Computed values

With HSE06@PBE, we obtain for a N substitutional on O (N_O) (3-fold site) in orthorhombic ZrO₂ in Pca2₁ (6.25% N doping) (remark: doubtful) a theoretical largest eigenvalue gap in the neighborhood of the Fermi level of 2.619 eV. Measurements on ZrO2 (phase not stated) find a band gap of 5.8 eV (gate oxide).

With PBE+D3(BJ), we obtain for orthorhombic BiAsS₂I₂ in Pmc2₁ a harmonic mean of the directional hole effective masses of 0.647 m0.

With PBE+D3(BJ), we obtain for a sheet of WMoSe4 in Pmma (1 layer) a harmonic mean of the directional hole effective masses of 0.547 m0.

Calculations on cubic Ba₂AgSb in Fm-3m with PBE+D3(BJ) yield an enthalpy of formation of -0.8 eV atom⁻¹.

With GGA-PBEsol, we obtain for orthorhombic ZrSiS in Cmme (with +1.6% equibiaxial strain applied parallel to (110)) an a-axis length of 4.942 Å, a b-axis lattice constant of 5.050 Å and a c-axis lattice parameter of 8.170 Å.

Calculations on rhombohedral ScSbSTe₂ in R3m with PBE+D3(BJ) yield an enthalpy of formation of -0.8 eV atom⁻¹.

With r²SCAN, we obtain for hexagonal CaLiAs in P-62m a theoretical minimum direct band gap of 1.686 eV.

With r2SCAN+D3(BJ), we obtain for trigonal TaWS₃Se in P3m1 an a-axis length of 3.279 Å and a c-axis lattice parameter of 12.44 Å.